DFT results

compound, case, theory, remark, Fermi-level-independent charge state in the band gap of amorphous In₂O₃ [e]
an O vacancy with added F near the interface of amorphous HfO2 on amorphous In2O3, 0.6 Å into the amorphous In2O3 from interface 1, HSE, one site in one model; shallow levels aren't counted, 1